Calculations on V_O near the SiO₂/Si₀.₇₅Ge₀.₂₅(110) interface, Si₀.₇₅Ge₀.₂₅ strained to Si (at a depth of 2.6 Å in amorphous SiO₂ from interface 2, 2-fold coordinated by Si) with TASK (remark: one site in one model; shallow levels aren't counted) yield a stable charge across the gap of Si0.75Ge0.25 of 0.00 e. With HISS, we obtain for As on Si's site near the interface of pseudomorphic Si0.75Ge0.25 on Si(001) (site with 4 bonded Si neighbours, 2.0 Å into Si from interface 1) (remark: one site in one model; shallow levels aren't counted) a stable charge across the gap of Si0.75Ge0.25 of 1 e.